Formula  System  Theory  Remark  Result
4H-carborundum  carbon-fluorine pair (C<sub>i</sub>–F<sub>i</sub>), 4H polytype, charge -3, atom: F with 4 Si at 1.89 to 1.98 Å and 7 C at 2.30 to 2.43 Å, part of the defect  r2SCAN ΔSCF  such values missed their lab check, which had only other elements  F 1s core-level binding energy shift relative to substitutional F on the C site in charge state +1 -3.33 eV; F 1s BE shift due to initial-state effects, relative to the F-on-C defect at q = +1 -3.32 eV; core-hole screening contribution to the F 1s binding-energy shift with respect to substitutional F_C with charge +1 -0.01 eV
bare β-Si3N4(0001)  F atom (in CHF; bonded to C) of reacted CHF3 (split into CHF (on N) and 2 × F (on Si)), coverage 0.67 per nm²  r2SCAN ΔSCF on r2SCAN+rVV10 geometries  not checked against measurements; the surface is metastable, as it has a lower form; other products may be lower; less sure, as electrons probably drifted into a level that the hole pulls down  F 1s binding energy shift relative to F bonded to C in gas-phase CHF<sub>3</sub> -0.71 eV; final-state component ΔE<sub>final</sub> of the F 1s shift from F bonded to C in CHF<sub>3</sub> gas -2.22 eV